DFT results

Sn2(PO4)Cl (space group Ama2), mobile electrons; r2SCAN+SOC; thermopower at 300 K for a doping level of 1e+18 cm⁻³ -514 μV/K; thermopower at 300 K for a doping level of 1e+19 cm⁻³ -319 μV/K; thermopower at 300 K for a doping level of 1e+20 cm⁻³ -146 μV/K; thermopower at 300 K for a doping level of 1e+21 cm⁻³ -47 μV/K